LAK on r2SCAN geometries gives an O atom (neighbours Ga at 1.83 Å (which has 4 O), Zn at 1.91 Å (3 O), Zn at 1.91 Å (4 O); 2.93 Å from the defect) at an O vacancy holding two H (charge +1; as two H on metals; the missing O was bonded to 1 Ga and 2 Zn; nearest metals Zn at 1.8 Å, Ga at 2.2 Å, Zn at 2.5 Å, Zn at 3.3 Å and Ga at 3.7 Å) in reduced-density amorphous InGaZnO4 (ρ = 5.53 g cm⁻³) (remark: a learned potential made the glass; the structure isn't a minimum in HSE06; this form is never the stable one in HSE06) a l = 0 component of the spin population in the atom's PAW augmentation sphere of 0.002 electrons and a p-orbital spin population in the atom's PAW sphere of 0.069 electrons.